DFT results

formula & space group & system & functional & remark & result & lab value \\
\hline
TaNi6Si4 & P-6m2 & - & HSE12s & - & density of states N(E) averaged over approximately EF ± 0.4 eV 0.301 states/eV per atom & - \\
ScMnGe & P-62m & - & optB88-vdW & - & density of states N(E) averaged over approximately EF ± 0.4 eV 0.939 states/eV per atom; spin polarization near EF -29.27 %; largest local magnetic moment (spin contribution) 2.728 Bohr magnetons & - \\
TiNiGa & P-62m & - & SG4 & - & density of states N(E) averaged over approximately EF ± 0.4 eV 0.630 states/eV per atom & - \\
Sb5AlN3P3 & P3m1 & fixed In5AlN3P3 cell & DFT-PBEsol & - & density of states N(E) averaged over approximately EF ± 0.4 eV 0.342 states/eV per atom & - \\
TaVIr6Al4 & I4/mmm & - & AM05 & - & density of states N(E) averaged over approximately EF ± 0.4 eV 0.374 states/eV per atom; ΔH_mix relative to TaIr3Al2 (P4/mmm) and VIr3Al2 (P4/mmm) -2.548 meV per atom & - \\
Be2Pb2PAs3 & C2 & - & PBEsol+D3(BJ) & - & density of states N(E) averaged over approximately EF ± 0.4 eV 0.077 states/eV per atom & - \\
Zr3PdAu5Al3 & Imm2 & - & DFT (r2SCAN) & - & density of states N(E) averaged over approximately EF ± 0.4 eV 0.292 states/eV per atom; highest Γ-point phonon frequency of the simulation cell 248.0 cm-1 & - \\
C3Si4Ge7 & R3m & - & r²SCAN+SOC & - & density of states N(E) averaged over approximately EF ± 0.4 eV 0.064 states/eV per atom & - \\
IrPb & P6_3/mmc & - & rev-vdW-DF2 & - & density of states N(E) averaged over approximately EF ± 0.4 eV 0.849 states/eV per atom & - \\
Y10PN & P2/m & - & DFT-PBEsol & - & density of states N(E) averaged over approximately EF ± 0.4 eV 1.194 states/eV per atom; GH 25.37 GPa; E_Hill 64.82 GPa; highest Γ-point phonon frequency of the simulation cell 396.4 cm-1; ΔH_mix relative to Y5N (R-3m) and Y5P (R-3m) 23.48 meV per atom; VRH Poisson's ratio 0.277 & - \\
CoAgNi4Ga2 & I4/mmm & - & vdW-DF-cx & - & density of states N(E) averaged over approximately EF ± 0.4 eV 1.004 states/eV per atom; spin polarization near EF -49.73 %; largest local magnetic moment (spin contribution) 1.429 Bohr magnetons & - \\
WInO4 & P2_1/c & - & DFT-PBEsol & - & density of states N(E) averaged over approximately EF ± 0.4 eV 0.401 states/eV per atom; GH 78.02 GPa; E_Hill 204.8 GPa; VRH Poisson's ratio 0.313; speed of sound (longitudinal, polycrystalline) 5.872 km/s; transverse wave speed cT in a polycrystalline solid 3.065 km/s & - \\
WMo2O8 & P-3m1 & -3% biaxial strain in the (0001) plane & DFT (r2SCAN) & - & density of states N(E) averaged over approximately EF ± 0.4 eV 0.246 states/eV per atom & - \\
L12 VIr3 & - & - & r²SCAN+rVV10 & - & density of states N(E) averaged over approximately EF ± 0.4 eV 0.588 states/eV per atom & - \\
Li2HfZnIn2 & I4mm & - & HISS & - & density of states N(E) averaged over approximately EF ± 0.4 eV 0.282 states/eV per atom; ΔH_mix relative to Li2HfZn3 (P4/mmm) and Li2HfIn3 (P4/mmm) -10.07 meV per atom & - \\
AgInSn & Pmc21 & - & hybrid DFT (HSE06) & - & density of states N(E) averaged over approximately EF ± 0.4 eV 0.336 states/eV per atom & - \\
AgPSe & Pnma & - & DFT-PBEsol & - & density of states N(E) averaged over approximately EF ± 0.4 eV 0.162 states/eV per atom; GH 16.49 GPa; E_Hill 45.23 GPa; VRH Poisson's ratio 0.371; speed of sound (longitudinal, polycrystalline) 3.831 km/s; transverse wave speed cT in a polycrystalline solid 1.734 km/s & - \\
TaRu3Al2 & P4/mmm & - & DFT (LDA) & - & density of states N(E) averaged over approximately EF ± 0.4 eV 0.418 states/eV per atom & - \\
ZnGaSnBi2Sb & Imm2 & - & DFT (r2SCAN) & doubtful & density of states N(E) averaged over approximately EF ± 0.4 eV 0.126 states/eV per atom & - \\
Hf2WAu & Cmmm & - & DFT (r2SCAN) & - & density of states N(E) averaged over approximately EF ± 0.4 eV 0.726 states/eV per atom; highest Γ-point phonon frequency of the simulation cell 167.4 cm-1 & - \\
WHfMo2S8 & P-6m2 & fixed WTiMo2S8 cell & HSE06+D3(BJ) & - & density of states N(E) averaged over approximately EF ± 0.4 eV 0.076 states/eV per atom & - \\
Ag3Cd2BiO6 & C2/m & -2% isotropic strain within the (010) plane & mBEEF & - & density of states N(E) averaged over approximately EF ± 0.4 eV 0.192 states/eV per atom; strain energy per atom 8.593 meV per atom; avg. in-plane stress (+ = tension) -4.134 GPa & - \\
Mo3WC4 & Cm & - & DFT-PBEsol & - & density of states N(E) averaged over approximately EF ± 0.4 eV 0.468 states/eV per atom; GH 84.52 GPa; E_Hill 224.4 GPa; highest Γ-point phonon frequency of the simulation cell 660.3 cm-1; ΔH_mix relative to WC (Cmcm) and MoC (Cmcm) -4.339 meV per atom; VRH Poisson's ratio 0.328 & - \\
Si2CGe & P3m1 & - & MS1 & - & density of states N(E) averaged over approximately EF ± 0.4 eV 0.127 states/eV per atom & - \\
ZnHgAl & P4/nmm & - & HSEsol+SOC & doubtful & density of states N(E) averaged over approximately EF ± 0.4 eV 0.263 states/eV per atom & - \\
Nb2VMo & C2 & - & SOGGA & - & density of states N(E) averaged over approximately EF ± 0.4 eV 1.087 states/eV per atom; ΔH_mix relative to V3Mo (Immm) and Nb3Mo (Immm) 35.15 meV per atom & - \\
Nb6PdPt & Pm-3 & - & DFT (r2SCAN) & - & density of states N(E) averaged over approximately EF ± 0.4 eV 1.058 states/eV per atom; GH 86.04 GPa; E_Hill 226.8 GPa; highest Γ-point phonon frequency of the simulation cell 265.3 cm-1; ΔH_mix relative to Nb3Pt (Pm-3n) and Nb3Pd (Pm-3n) -2.344 meV per atom; VRH Poisson's ratio 0.318 & - \\
MnPt & Pmma & - & DFT (LDA) & - & density of states N(E) averaged over approximately EF ± 0.4 eV 0.673 states/eV per atom; largest local magnetic moment (spin contribution) 3.396 Bohr magnetons & MnPt (P4/mmm): ordered moment 4.3 μB (for Mn, atomically ordered) \\
LaMn2Ge2N & Cmmm & - & DFT (r2SCAN) & - & density of states N(E) averaged over approximately EF ± 0.4 eV 0.484 states/eV per atom; GH 65.69 GPa; E_Hill 159.3 GPa; largest local magnetic moment (spin contribution) 3.109 Bohr magnetons; VRH Poisson's ratio 0.212; speed of sound (longitudinal, polycrystalline) 5.049 km/s & - \\
CrTiAs2 & P-3m1 & fixed CrHfAs2 cell & optPBE-vdW & - & density of states N(E) averaged over approximately EF ± 0.4 eV 0.703 states/eV per atom; largest local magnetic moment (spin contribution) 2.846 Bohr magnetons & - \\
NbRhSb & F-43m & - & DFT (r2SCAN) & doubtful & density of states N(E) averaged over approximately EF ± 0.4 eV 0.830 states/eV per atom & - \\
ordered Pt5Si0.5Ge0.5 & P-1 & - & DFT-PBEsol & doubtful: it relaxed to a cell whose proportions differ from the given one's by over 8% & density of states N(E) averaged over approximately EF ± 0.4 eV 0.801 states/eV per atom; GH 41.22 GPa; E_Hill 117.0 GPa; highest Γ-point phonon frequency of the simulation cell 376.9 cm-1; ΔH_mix relative to Pt5Ge (C2/m) and Pt5Si (C2/m) 1.244 meV per atom; VRH Poisson's ratio 0.418 & - \\